{"formula": "Y8RhPd8Bi7", "sg": "F-43m", "case": "(111)-oriented surface", "xc": "r²SCAN", "surface energy [J/m2]": 1.23}
{"formula": "Ce2Cu2Zn", "sg": "C2/m", "case": "(001)-oriented surface", "xc": "r²SCAN", "surface energy [J/m2]": 1.02}
{"formula": "Y3Pt2Ga9", "sg": "Immm", "case": "(130) surface", "xc": "r²SCAN", "surface energy [J/m2]": 1.12}
{"formula": "perovskite strontium tin oxide", "sg": "Pnma", "case": "(120)-oriented surface", "xc": "r2SCAN+rVV10", "surface energy [J/m2]": 1.72}
{"formula": "monoclinic divanadium trioxide", "case": "(001)-oriented surface", "xc": "r2SCAN+U+rVV10", "surface energy [J/m2]": 1.86}
{"formula": "HgBeS2", "sg": "I-42d", "case": "(103)-oriented surface", "xc": "r²SCAN", "surface energy [J/m2]": 0.54}
{"formula": "Bi2Ge3Se6", "sg": "R3m", "case": "(0001)-oriented surface", "xc": "r2SCAN+D4", "surface energy [J/m2]": 0.14}
{"formula": "Cd2V2O7 (cadmium pyrovanadate)", "sg": "Fd-3m", "case": "(331)-oriented surface", "xc": "r²SCAN", "remark": "perhaps lowered by a distortion", "surface energy [J/m2]": 0.88}
{"formula": "Hg2SiS4", "sg": "I-42m", "case": "(301)-oriented surface", "xc": "r2SCAN+rVV10", "surface energy [J/m2]": 0.34}
{"formula": "Cu2ZnSnSe2S2", "sg": "Pmn21", "case": "(110) surface", "xc": "r²SCAN", "surface energy [J/m2]": 0.29}
{"formula": "antiperovskite Co3PdN", "case": "(211)-oriented surface", "xc": "r²SCAN", "surface energy [J/m2]": 2.05}
{"formula": "MoNiP8", "sg": "P-31c", "case": "(0001)-oriented surface, no spin", "xc": "r²SCAN", "surface energy [J/m2]": 1.04}
{"formula": "PbBi3O7", "sg": "C2221", "case": "(011)-oriented surface", "xc": "r²SCAN", "surface energy [J/m2]": 0.34}
{"formula": "V6IrAl", "sg": "Pm-3", "case": "(210) surface", "xc": "r²SCAN", "surface energy [J/m2]": 2.87}
{"formula": "Hf4CuN2", "sg": "Cmcm", "case": "(131) surface", "xc": "r²SCAN", "surface energy [J/m2]": 2.18}
{"formula": "Pd13Al2", "sg": "C2/m", "case": "(201)-oriented surface", "xc": "r²SCAN", "surface energy [J/m2]": 1.50}
{"formula": "Sc3Ir2In3", "sg": "P-62m", "case": "(11-20)-oriented surface", "xc": "r2SCAN+rVV10", "surface energy [J/m2]": 1.64}
{"formula": "NiGaGe", "sg": "F-43m", "case": "(111)-oriented surface, no spin", "xc": "r²SCAN", "surface energy [J/m2]": 1.11}
{"formula": "CsSm2CuSe4", "sg": "Cmcm", "case": "(130)-oriented surface", "xc": "r²SCAN", "remark": "may be polar", "surface energy [J/m2]": 0.68}
{"formula": "Sr2MgTeO6", "sg": "C2/m", "case": "(001)-oriented surface", "xc": "r2SCAN+rVV10", "surface energy [J/m2]": 1.62}
{"formula": "ZrCo2Si2", "sg": "I4/mmm", "case": "(104)-oriented surface, no spin", "xc": "r²SCAN", "surface energy [J/m2]": 2.27}
{"formula": "Pd2Te", "sg": "Pnma", "case": "(001) surface", "xc": "r2SCAN+rVV10", "surface energy [J/m2]": 0.77}
{"formula": "La2Ni4Ge3As", "sg": "P4mm", "case": "(112)-oriented surface, no spin", "xc": "r²SCAN", "surface energy [J/m2]": 1.24}
{"formula": "Ti2CN", "sg": "P4/mmm", "case": "(001) surface", "xc": "PBEsol", "surface energy [J/m2]": 1.64}
{"formula": "Ti4As3", "sg": "I-43d", "case": "(100)-oriented surface", "xc": "PBEsol", "surface energy [J/m2]": 1.51}
{"formula": "ScAl26P27", "sg": "F-43m", "case": "(110)-oriented surface", "xc": "r²SCAN", "surface energy [J/m2]": 1.01}
{"formula": "Zr6N", "sg": "P-31m", "case": "(20-21)-oriented surface", "xc": "r²SCAN", "surface energy [J/m2]": 1.93}
{"formula": "TlHgSe", "sg": "C2/m", "case": "(101) surface", "xc": "r²SCAN", "surface energy [J/m2]": 0.18}
{"formula": "YbPd3B", "sg": "Pm-3m", "case": "(211)-oriented surface", "xc": "r2SCAN+rVV10", "surface energy [J/m2]": 1.57}
{"formula": "AgGePS", "sg": "Pca21", "case": "(010) surface", "xc": "r²SCAN", "surface energy [J/m2]": 0.23}
{"formula": "Sc6Pd7Al16", "sg": "Fm-3m", "case": "(311)-oriented surface", "xc": "r²SCAN", "surface energy [J/m2]": 1.56}
{"formula": "Mo7TeF48", "sg": "Im-3m", "case": "(211)-oriented surface", "xc": "r2SCAN+rVV10", "surface energy [J/m2]": 0.04}